| crystal | case | functional | remark | threshold recoil energy (at which the Cl leaves as Cl3Si) [eV] |
|---|---|---|---|---|
| Si(111) with an on-top H monolayer (one per top Si) plus an additional 2.6 HCl per nm² | recoil ejection of Cl from the surface, chlorine at the very top of the slab, attached through 1 Cl–Si bond, recoiling perpendicularly outward, 0 K, 1.15 nm² cell | r²SCAN molecular dynamics | this method missed its lab check on differences between elements' cohesive energies | 3.90 |